We ran r²SCAN+rVV10 on a free-standing (001) slab of polar orthorhombic (Pca21) ZrO₂ with 3 cation layers (polar axis c, with 1 × (OH⁻ added on the positive face and H⁺ added on the negative face) per 27 Å² cell) (remark: not checked against measurements) and found that its γ_surf (mean of both faces, relative to the crystal and free H2O at 0 K) is 1.40 J m⁻², its E − E_ref (ref.: bulk monoclinic P21/c with isolated H₂O at 0 K) is 811.8 meV per cation and its ΔE_bulk of the parent phase relative to the m-phase (P21/c) is 34.8 meV per cation. We ran LDA on r²SCAN+rVV10 geometries on a substrate-free HfO₂ film 4 cation layers thick, cut parallel to the (010) plane of the monoclinic P21/c crystal (bare) (remark: not checked against measurements; it may have no barrier to the lower form; only metastable) and found that its γ_surf (mean of both faces) is 2.36 J m⁻², its E − E(bulk monoclinic P21/c) is 969.1 meV per cation and its absolute value of the vacuum-level discontinuity across the film is 0.01 eV. We ran PBEsol on r²SCAN+rVV10 geometries on a t-Hf₀.₅Zr₀.₅O₂ (112) slab in vacuum (P42/nmc, 3 cation layers) (indexed on a 3.6 × 3.6 × 5.2 Å cell, Hf and Zr in alternate planes, bare, held to its symmetry) (remark: not checked against measurements; keeps its phase only while its symmetry is held) and found that its γ_surf (mean of both faces) is 1.78 J m⁻², its E − E(bulk monoclinic P21/c) is 1462.9 meV per cation and its absolute value of the vacuum-level discontinuity across the film is 0.00 eV.